| crystal | space group | case | functional | remark | ²⁹Si isotropic hf coupling (A<sub>xx</sub> + A<sub>yy</sub> + A<sub>zz</sub>)/3 [MHz] | anisotropic HF interaction constant b for ²⁹Si (defined by A∥ = a + 2b) [MHz] |
|---|---|---|---|---|---|---|
| 4H-SiC | P6<sub>3</sub>mc | Au<sub>Si</sub> defect, 4H polytype, charge 0, spin 3/2, on the hexagonal site of Si, about C3v symmetry, nucleus: Si with 4 C at 1.85 to 1.89 Å, 3.11 Å from the atom with the most spin, mean of 6 alike | DD-PBE0 on HSE06 geometries | the isotropic part lacks core polarization | 3.01 | -0.33 |